Calculated properties

Formula, Case, Theory, Remark, Total EI cross section (15 eV) [Å²], Total EI cross section (20 eV) [Å²], Total EI cross section (30 eV) [Å²], Total EI cross section (50 eV) [Å²], Total EI cross section (70 eV) [Å²], Total EI cross section (100 eV) [Å²]
gaseous N2F4, name: tetrafluorohydrazine, binary-encounter-Bethe (BEB) theory on G0W0 levels//ωB97X-D3(BJ), not checked against measurements, 0.122, 0.891, 3.15, 5.90, 7.16, 7.79